Calculated properties

compound; case; theory; remark; lowest removal energy found among the sites, with any ligands supplied by the surface [eV]
N-covered Ge(100) at 12.5 N atoms/nm², starting from the clean p(2×2) buckled-dimer surface; removal of one surface atom as Ge(g), A = 1.28 nm² per surface cell; rev-vdW-DF2//r2SCAN+rVV10; "not checked against measurements; a rebuilt layer, which a real surface needn't reach; an upper bound"; 4.77
gold (100) surface, bare before adsorption, with 23.8 × 10¹⁴ F atoms/cm² adsorbed; removal of one surface atom as AuF(g), A = 1.34 nm² per surface cell; rev-vdW-DF2//r2SCAN+rVV10; "not checked against measurements; a rebuilt layer, which a real surface needn't reach; an upper bound"; 2.95
SrO-terminated tetragonal SrTiO3(001), hydroxylated and reconstructed, with bridging OH (two Sr each) and lattice OH, plus 0.8 adsorbed HF per nm²; removal of one surface atom as H2O(g), A = 1.21 nm² per surface cell; rev-vdW-DF2//r2SCAN+rVV10; "not checked against measurements; a rebuilt layer, which a real surface needn't reach; an upper bound"; 0.86
initially bare 4H-SiC(11-20) after adsorption of 0.9 HF per nm²; removal of one surface atom as SiF(g), A = 1.07 nm² per surface cell; HSE06//r2SCAN+rVV10; "not checked against measurements; an upper bound"; 8.94
Si(110) with top-site H termination (one H per top Si atom) and 0.8 I per nm² substituted for H; removal of one surface atom as SiI(g), A = 1.25 nm² per surface cell; HSE06//r2SCAN+rVV10; "not checked against measurements; an upper bound"; 5.44